{"formula": "ZnTe", "sg": "F-43m", "case": "(110) surface, 4.2 Å film", "xc": "HSE", "E_vac − E_CBM [eV]": 2.46, "observed": "ZnTe (F-43m): electron affinity = 3.5 eV (approximate value)"}